First-principles data

Crystal, Case, Functional, Shortest distance from the molecule's O to the surface's Ti [Å], Height of the precursor's Ru above the undisturbed layer's top heavy atom [Å], Net Bader charge of the adsorbed molecule [e]
bare TiN(100) slab, "tricarbonyl(trimethylenemethane)ruthenium adsorbed on a full inhibitor layer of acetic acid (bound by AcOH → C2H3O2* + ½ H2; 5.6 per nm²), less one molecule per cell,, 1.78 nm² supercell", r2SCAN+rVV10, 2.29, 0.5, -0.03